DFT results

Calculations on SbPOCl8 [Pnma] (1 GPa) with N12-SX yield a calculated direct band gap of 3.337 eV.